- ZrTiN [Cmmm]: anisotropic Eliashberg theory in PBEsol superconducting temperature by anisotropic Eliashberg theory 0.8 K
- AgTmGe2S4 [Cm]: r2SCAN+rVV10 density 5.53 g/cm³, energy above competing phases 58 meV/atom